Computed values

a Ge dangling bond (backed by three Ge) near the interface of Al2O3 on Ge(001), 0.7 Å into the Ge from interface 1, the upper (001) face of Ge against Al2O3, total charge 0, reaction: Ge-H + H′2 → Ge-H′ + HH′ by DFT-r2SCAN (remark: one path at one site in one model; an end point may not be fully relaxed; not checked against measurements) → energy of the final state relative to the neutral passivated site alone and H2 in the gas 0.09 eV